Calculated properties

MgO, N on the O site, lowest-energy structure taken separately for each charge / DFT-HSE06 (remark: the supercell may bias an open shell's anisotropy; not checked against measurements) / lowest principal elastic dipole moment at charge 0 (positive sign: defect expands the lattice) -0.8 eV / P_2 (q = 0), elastic dipole tensor eigenvalue with P_1 ≤ P_2 ≤ P_3 (positive for expansion) 5.2 eV / elastic dipole tensor, max. principal value (q = 0, > 0 for expansion) 5.2 eV
monoclinic HfO2 [P2_1/c, no. 14], P on the O site, lowest-energy structure taken separately for each charge / DFT-r2SCAN (remark: not checked against measurements) / lowest principal value of the defect elastic dipole, q = -1, Fermi energy at the valence-band maximum (expansion positive) -2.8 eV / median eigenvalue of P_ij for q = -1 and E_F = E_v (positive = lattice expansion) 11.5 eV / maximum eigenvalue of the elastic dipole tensor P_ij for q = -1 and E_F = E_VBM (positive = expansive) 25.9 eV